| Crystal | Symmetry | Method | Remark | TO(Γ) frequency [1/cm] |
|---|---|---|---|---|
| W3Al2O12 | No. 60 | r2SCAN+D4 | the highest polar mode's | 1062 |
| W2YbKO8 | No. 15 | r2SCAN+D4 | the highest polar mode's | 928 |